DFT results

[HSE06] Li3SbO4 (P2/c, no. 13): calculated band-gap energy = 5.15 eV
[HSE06] LiAl5S8 (P-42m): calculated band-gap energy = 3.33 eV